Simulation summary

Within LAK on r2SCAN geometries, an O atom (bonded to 1 In and 2 Ga; 3.86 Å from the defect) at interstitial H (charge -1; as a hydroxyl; nearest metals Ga at 2.4 Å, In at 2.5 Å, Zn at 2.7 Å, In at 2.9 Å and In at 3.0 Å) in amorphous InGaZnO4 of low density (4.75 g/cm³) (remark: such values missed their lab check; a learned potential made the glass; metals trap two of the electrons, and in HSE06 such forms are almost never as stable as charge +1; the sign means little, as η is near 1) is found to have a quadrupole coupling C_Q of ¹⁷O of 4.83 MHz.